{"compound": "Ba2CoTeO6", "space_group": "C2/m", "method": "r2SCAN+U", "electron band mass [m_e]": 0.47}
{"compound": "La6BiSe4", "space_group": "Cmcm", "method": "r2SCAN+rVV10", "shortest La–Se bond length [Å]": 2.95, "shortest La–Bi bond length [Å]": 3.26}
{"compound": "NaTl2Cr3F12", "space_group": "C2/m", "method": "r2SCAN+U", "electron band mass [m_e]": 6.10}
{"compound": "C12H12BIN8Pb", "space_group": "P-1", "method": "r2SCAN+rVV10", "shear elastic modulus [GPa]": 5.3, "Young's modulus E [GPa]": 13.9, "Poisson's ratio ν": 0.32, "crystal density [g/cm³]": 2.45, "bulk modulus −V(∂P/∂V) [GPa]": 11.8, "Ranganathan–Ostoja-Starzewski anisotropy index": 5.0}